Simulation summary

Task: estimate the DFT (PBEsol) result for Sn substituting for As in Al2PAs (space group R3m) (under +1.2% of biaxial strain in the (0001) plane ({111} on the underlying cubic axes), 1 in 7).
Answer: ΔE_sub 2.5 eV

Q: What does PET-MAD-S 1.6 (machine-learned potential) give for B_C in HfZr3CN3 (space group P3m1) (site fraction 1/4)?
A: The ΔE_sub is 1.3 eV.

Q: What does DFT (PBEsol) give for Mo_Nb (site 1 of 2) in TaNbO5 (space group Pmm2) (site fraction 1/4) (remark: doubtful: it includes the strain energy of another functional's geometry)?
A: The ΔE_sub is 3.1 eV.

Task: estimate the DFT (PBEsol) result for F_C (site 3 of 3) in Ti8C5 (space group R-3m) (site fraction 1/10).
Answer: ΔE_sub -2.3 eV

Q: What does MACE-MPA-0 (machine-learned potential) give for W_Ta in TaVC2 (space group R-3m) (site fraction 1/7)?
A: The ΔE_sub is 1.5 eV.

Task: estimate the DFT (PBE) result for S_N (site 4 of 8) in ordered Ge1.5Si1.5N4 (space group Cc) (site fraction 1/16) (remark: doubtful).
Answer: ΔE_sub 4.0 eV

Q: What does DFT (PBEsol) give for Sn_Ga in ordered Ga0.2Al0.8N (space group R3m) (site fraction 1/4)?
A: The ΔE_sub is 3.3 eV.

Q: What does PET-OMAD-S (machine-learned potential) give for Cl_S in Hf2SSe2Te (space group P3m1) (+1.2% biaxial strain in the (0001) plane (indexed on the ordered cell), 1 in 4) (remark: doubtful: it includes the strain energy of another functional's geometry)?
A: The ΔE_sub is 0.0 eV.

Q: What does DFT (r2SCAN) give for Pt_Ni in ThNi2 (space group Fd-3m) (site fraction 1/16)?
A: The ΔE_sub is -1.3 eV.

Q: What does DFT-LDA give for In_C in Ge5C (space group I-4m2) (site fraction 1/5) (remark: doubtful: it includes the strain energy of another functional's geometry)?
A: The ΔE_sub is -2.9 eV.

Task: estimate the PET-OMat-S (machine-learned potential) result for Y_Zr in ordered Hf0.5Zr0.5 (space group P-6m2) (site fraction 1/18).
Answer: ΔE_sub 0.4 eV

Task: estimate the SCAN result for Sb_Te (site 2 of 3) in ordered MoS0.5Te1.5 (space group P3m1) (site fraction 1/12) (remark: doubtful: it includes the strain energy of another functional's geometry).
Answer: ΔE_sub 1.2 eV

Q: What does PET-OMat-S (machine-learned potential) give for Bi substituting for Te in vacancy-ordered double perovskite Cs2TeCl6 (space group Fm-3m) (1 in 4)?
A: The ΔE_sub is -0.7 eV.

Task: estimate the DFT (PBEsol) result for Si_Ga (site 1 of 3) in ordered In0.25Ga0.75N (space group P3m1) (site fraction 1/12).
Answer: ΔE_sub -0.5 eV

Task: estimate the revPBE+D3(BJ) result for Ge_P in Al3PSb2 (space group Cm) (site fraction 1/5) (remark: doubtful).
Answer: ΔE_sub 1.7 eV

Q: What does PBE+D3(BJ) give for Te_Cl in Ti2N2ClBr (space group R3m) (site fraction 1/4)?
A: The ΔE_sub is 2.9 eV.